Calculated properties

A substitutional silver impurity at the gallium site in zinc gallate [I4<sub>1</sub>/amd] (1 of 8 replaced) was studied in hybrid DFT (HSE06), where its calculated gap between the highest occupied and lowest unoccupied levels equals 1.483 eV, its net spin magnetic moment per cell equals 2 μB and its highest spin moment of any atom equals 0.749 μB.